Simulation summary

Compound; Space group; System; Method; Electron affinity [eV]
rhombohedral MgSe; R3m, no. 160; (10-14) surface, terminated by Mg over Se, from the bulk band edges; HSE06; 3.43
NaCuZr2F11; P-1; (010) surface, ending in F over NaF and F, from the bulk band edges; r2SCAN; 4.83
orthorhombic Cu2ZnGeS4; -; (110) surface, terminated by ZnS over CuS, from the bulk band edges; HSE06; 3.73
monoclinic ordered SrSe0.2S0.8; C2/m, no. 12; (31-2) surface, terminated by Sr5SeS4 over Sr5SeS4, from the bulk band edges; HSE06; 1.81